Calculated properties

At the HSE06 level, Al3AsSb2 (space group No. 156) shows a heat of formation of -0.37 eV per atom. According to HSE06, Ge2Sn4Se5Te (space group No. 156) (-1% biaxial strain in the (11-20) plane) has a calculated smallest direct gap of 0.443 eV. At the PBEsol level, RbGaAsH (space group No. 156) shows a bulk modulus B of 34 GPa. At the HSE06 level, YCrF6 (space group No. 148) (-3% biaxial strain in the (0001) plane) shows a calculated bandgap energy of 5.79 eV.